F/Si(110) at a coverage of one F on every top-layer Si atom, etch step (*Si)(*SiF)SiF2 + HCl(g) → (*Si)SiClF2 + *SiHF (HCl breaking the Si-Si chain bond; once the site has reacted with 1 F2), periodic slab with a lateral area of 1.25 nm² by HSE06-D3(BJ)//r2SCAN+rVV10 with a ωB97M-V cluster correction (remark: r2SCAN+rVV10 missed its lab check on barriers) → E_act (adsorbed reactants → TS) 1.93 eV, energy of the transition state with respect to the infinitely separated reactants 1.68 eV, backward barrier 2.16 eV, effective barrier (largest energy rise from an earlier to a later state along the pathway) 1.93 eV
amorphous SiO₂ with an OH coverage of 4.1 nm⁻², etch step (*O)2Si(OH)2 + HF(g) → (*O)2SiF(OH) + H2O(g) (HF replacing OH), initial Si site coordination: 4 O at 1.60/1.63/1.64/1.64 Å, A_cell = 1.45 nm² by RPBE//r2SCAN+rVV10 (remark: r2SCAN+rVV10 missed its lab check on barriers; one patch of a glass that a learned potential made; one site of one small amorphous model; the surface is metastable, as it has a lower form) → E(TS) − E(adsorbed state) 1.12 eV
dimerized Ge(100)-(2×1) with one terminal Ge-H bond per dimer atom, etch step (*Ge)2(*GeH)GeH + NF2(g) → (*Ge)2(*GeH)Ge• + NHF2(g) (NF2• taking H), periodic slab with a lateral area of 1.28 nm² by rev-vdW-DF2//r2SCAN+rVV10 (remark: r2SCAN+rVV10 missed its lab check on barriers; semilocal DFT tends to lower or remove radicals' barriers) → E_act (adsorbed reactants → TS) 0.11 eV, energy of the transition state with respect to the infinitely separated reactants -0.02 eV, backward barrier from the surface-bound products 0.48 eV, max(E_later − E_earlier) over all pairs of states on the reaction pathway, desorption included 0.24 eV
β-Si₃N₄(0001) functionalized with 6.0 NH₂ and 6.0 NH per square nanometer, reaction N-SiH(NH2)2* + NH3 → N-Si(NH2)3* + H2 (co-reactant's ligand exchange; following N-H* + SiH2Cl2 → N-SiH2Cl* + HCl and then N-SiH2Cl* + NH3 → N-SiH2(NH2)* + HCl and then N-SiH2(NH2)* + NH3 → N-SiH(NH2)2* + H2; the grafted Si is bonded to one NH of the surface), periodic cell with a 1.50 nm² cross section by r2SCAN+rVV10 (remark: this method missed its lab check on barriers; a higher saddle may lie on the way) → E_act (adsorbed reactants → TS) 1.64 eV, barrier height measured from the separated reactants 1.25 eV, backward activation energy from the adsorbed product complex 1.82 eV